First-principles data

Cu<sub>2</sub>TlGaSe<sub>4</sub> (I-42m) by N12 => incompressibility 57 GPa
ZrAuCd<sub>2</sub> (P4/mmm) by PET-OMat-S (machine-learned potential) => volume per atom 21 Å3/atom
Ag<sub>2</sub>ZnSiS<sub>2</sub>TeSe (Cm) by r2SCAN-L => volume per atom 24 Å3/atom
boron nitride (F-43m), uniaxial strain ∥ [001]: -1% by HSE06+BSE => index of refraction at 589 nm (excitons included) 2.239; vs lab value: unstrained BN (zincblende, F-43m): refractive index = 2.117 (nominally at 540-590 nm)
ordered Hf<sub>0.25</sub>Zr<sub>0.75</sub>AuAl (Imm2) by r2SCAN => density ρ 10.04 g cm⁻³, unit-cell parameter a 4.346 angstrom, b 13.63 angstrom, length of lattice vector c 7.522 angstrom, average distance between Zr and its 14 nearest neighbours 3.096 angstrom, average distance between Hf and its 14 nearest neighbours 3.075 angstrom
Cs<sub>2</sub>Cd<sub>2</sub>SSe<sub>2</sub> (C2/m), using the Rb<sub>2</sub>Cd<sub>2</sub>SSe<sub>2</sub> cell parameters by r2SCAN => ⟨d<sub>NN</sub>⟩ 2.766 angstrom, average nearest-neighbor distance at the 2-coordinate Cs site 3.312 angstrom
Ti<sub>6</sub>ZnSi (Pm-3) by PET-OMAD-S (machine-learned potential) => ΔE<sub>f</sub> -0.3 eV per atom
Ca<sub>2</sub>CuNiIn<sub>4</sub> (Amm2) by LDA => DOS within ~0.2 eV of E<sub>F</sub> 0.410 states/eV per atom
Zr<sub>2</sub>TiAg (P4/mmm), using the Zr<sub>2</sub>TiCu cell parameters by PBEsol (remark: without LO-TO splitting) => maximum zone-center phonon frequency (no LO-TO splitting) 286 cm^-1
CuAuCdSiTe<sub>4</sub> (I-4) by PBEsol => wavenumber of the lowest-lying optical phonon at the Brillouin zone centre (negative if imaginary) 27.15 cm^-1
YInW<sub>2</sub>O<sub>8</sub> (P-3m1) by r2SCAN (remark: doubtful) => m<sub>h</sub>* (harmonic average over directions) 2.106 mₑ
InSn<sub>2</sub> (C2/m) by HISS (remark: doubtful: the k-mesh, or the interpolation on it, may be too coarse) => DOS within ~0.2 eV of E<sub>F</sub> 0.498 states/eV per atom, ⟨v<sub>F</sub>⟩ 10.86 10⁵ m/s